Computed values

a free-standing (001) slab of tetragonal (P42/nmc) Hf0.5Zr0.5O2 with 6 cation layers (Miller indices referred to a 3.6 × 3.6 × 5.2 Å cell, alternating Hf and Zr planes, 2 O replaced by NH per 26 Å² cell on each surface) was studied in one-shot HSE06 on r²SCAN+rVV10 orbitals and geometries (remark: not checked against measurements; it may have no barrier to the lower form; sensitive to the arrangement of H; only metastable; the k-mesh can miss a band edge), where its Eea relative to the bulk conduction-band edge (mean of both sides) equals 1.08 eV.

Within r²SCAN+rVV10, a free-standing (001) film of 8 cation layers cut from antipolar orthorhombic (Pbca) ZrO2 (indexed on a 10.1 × 5.3 × 5.1 Å cell, bare) (remark: not checked against measurements; the k-mesh can miss a band edge) is found to have an Eea relative to the bulk conduction-band edge (mean of both sides) of 2.86 eV.

a polar o-phase (Pca21) HfO2 (001) film with 6 layers of metal ions and vacuum on both sides (c as the polar axis, O exchanged for F on the negative surface and F⁻ adsorbed on the positive surface, 1 of each per 1×2 cell of area 52 Å²) was studied in one-shot HSE06 on r²SCAN+rVV10 orbitals and geometries (remark: not checked against measurements; the k-mesh can miss a band edge), where its bulk-based EA of the positively polarized surface equals 2.78 eV and its bulk-based EA of the negatively polarized surface equals 3.03 eV.